* clean (110) surface of NiAl, surface Ni atom (bonded to 6 Al and 4 Ni, and to Sn of the adsorbate; 0.1 Å below the adsorbate-free surface's top heavy atom) beside intact adsorbed Sn(NMe2)4, surface concentration Γ = 1.08 nm⁻²: r²SCAN on r²SCAN+rVV10 geometries (remark: partly dissociated, with a bond stretched by over 18%) Bader atomic charge q(Ni) in the electronic ground state -1.74 e, final-state partial charge on Ni from Bader analysis, including the charge of the core hole -0.97 e
* bare Pnma-NiSi(010) (shortest cell edge along b), surface Ni atom (bonded to 4 Si, and to Cl of the adsorbate; 0.1 Å above the adsorbate-free surface's top heavy atom) beside reacted SiCl4 (split into Cl3Si (on Ni and Si) and Cl (on Si)), surface concentration Γ = 0.89 nm⁻²: r²SCAN on r²SCAN+rVV10 geometries (remark: the thin slab distorts; the surface is metastable, as it has a lower form; other products may be lower) Bader atomic charge q(Ni) in the electronic ground state -0.37 e, final-state partial charge on Ni from Bader analysis, including the charge of the core hole 0.02 e
* lone Ni atom on a substrate-free h-BN monolayer having a single vacancy at an B site, where the adatom comes to rest: r²SCAN+rVV10 Bader charge of Ni 1.05 e, Ni magnetic moment (Hirshfeld) 0.78 μ_B, net magnetic moment (spin) 1 μ_B, d_min(Ni–N) 1.75 Å
* one Ni atom on free-standing monolayer 1H-MoS2 with two neighbouring S vacancies in the upper face, where it lands from above: r²SCAN+rVV10 Bader charge of Ni 0.01 e, Ni magnetic moment (Hirshfeld) 0.00 μ_B, net magnetic moment (spin) 0 μ_B, d_min(Ni–Mo) 2.43 Å
* single Ni atom on freestanding monolayer 1H-MoSe2 with an O_Se substitutional defect in the upper face, as adsorbed, incident from above: r²SCAN+rVV10 Bader charge of Ni 0.40 e, Ni magnetic moment (Hirshfeld) 0.00 μ_B, net magnetic moment (spin) 0 μ_B, d_min(Ni–O) 1.97 Å, d_min(Ni–Se) 2.24 Å, d_min(Ni–Mo) 2.40 Å
* one Ni atom on a free-standing trigonal-prismatic (1H) WSe2 monolayer missing two adjacent Se atoms from its upper face, relaxed adsorption configuration, approached from below: r²SCAN+rVV10 Bader charge of Ni 0.24 e, Ni magnetic moment (Hirshfeld) 0.00 μ_B, net magnetic moment (spin) 0 μ_B, d_min(Ni–Se) 2.20 Å, d_min(Ni–W) 2.56 Å
* TaSi2 (space group P6222), vacancy-assisted Ni migration, Ta-site substitutional–vacancy pair, vacancy also on the Ta site: DFT (r2SCAN) Bader charge on Ni at the saddle point -0.24 e, m_Ni at the TS 0.0 μ_B, saddle-point relaxation volume -0.1 Å^3, minimum Ni-Si distance at the transition state 2.39 Å, minimum Ni-Ta distance at the transition state 2.83 Å
* single nickel atom on free-standing graphene with a V6 hexavacancy (one ring), where the adatom comes to rest: r²SCAN+rVV10 Bader charge of Ni 0.63 e, Ni magnetic moment (Hirshfeld) 0.04 μ_B, net magnetic moment (spin) 1 μ_B, d_min(Ni–C) 1.78 Å